First-principles data

| Compound | Space group | Method | Formation enthalpy [eV atom⁻¹] | measured |
|---|---|---|---|---|
| Al2 O13 Si2 Ti2 Zr1 | P312, No. 149 | r²SCAN | -3.24 | - |
| Zn8Bi3Sb13 | P1 | r²SCAN+rVV10 | -0.01 | - |
| Fe6 Ge1 Se4 Te4 | C222, No. 21 | r²SCAN | -0.25 | - |
| Li2 Pt1 | P6/mmm, No. 191 | r²SCAN | -0.56 | - |
| F6 K2 Na1 W1 | Fm$\bar{3}$m, No. 225 | r²SCAN+U | -2.89 | - |
| Br2 In1 Rb1 | Pnma, No. 62 | HSE06+D3 | -1.31 | - |
| InTe (indium monotelluride) | P6$_{3}$/mmc, No. 194 | r²SCAN | -0.48 | InTe (I4/mcm): formation enthalpy -17.2 kcal/mol (298 K) |
| Ga2GeTe | Pmn21 | r²SCAN+rVV10 | -0.17 | - |
| Ba3 Lu2 O9 Y2 | R3, No. 146 | r²SCAN | -3.48 | - |
| Cu3 In1 | Fm$\bar{3}$m, No. 225 | r²SCAN+rVV10 | 0.01 | - |
| CH | R$\bar{3}$m, No. 166 | rev-vdW-DF2 | -0.10 | - |
| As1 Au2 Sb1 Te2 | P2$_{1}$/c, No. 14 | r²SCAN+rVV10 | -0.08 | - |
| Cs$_{3}$VO$_{4}$ (cesium orthovanadate) | Pnma, No. 62 | r²SCAN | -2.36 | - |
| PbS$_{2}$ (lead(IV) sulfide) | P$\bar{3}$m1, No. 164 | r²SCAN+rVV10 | -0.09 | - |
| V$_{2}$O$_{5}$ (vanadium pentoxide) | P4/nmm, No. 129 | r²SCAN+rVV10 | -2.50 | V2O5 (Pmmn): formation enthalpy -370.6 kcal/mol (298.15 K) |
| Zr2CoCuSn2 | P-4m2 | r²SCAN | -0.53 | - |